Computed values

formula & case & functional & remark & result \\
\hline
OH-terminated α-cristobalite SiO2(101) bearing 4.9 single Si–OH groups per square nanometer & C atom (in C12H34HfN4; bonded to 3 H and N; C-N 1.48 Å; one of 3 alike) of reacted Hf(NEtMe)4 (turned into C12H34HfN4 (with H2 from the slab, on O)), coverage 0.61 per nm² & PBEsol ΔSCF on r2SCAN+rVV10 geometries & not checked against measurements; other products may be lower & core-level C 1s binding-energy shift relative to C bonded to 3 H and N in gaseous Hf(NEtMe)4, a mean over 4 such atoms 0.58 eV \\
Al2O3 (amorphous, 7.2 surface OH per nm²) & C atom (bonded to 2 H, N and C) of intact adsorbed (3-aminopropyl)triethoxysilane, coverage 0.45 per nm² & PBEsol ΔSCF on r2SCAN+rVV10 geometries & not checked against measurements; one small patch, and a learned potential made the glass; the surface is metastable, as it has a lower form & core-level C 1s binding-energy shift (relative to C bonded to 2 H, N and C in gaseous APTES) 0.23 eV \\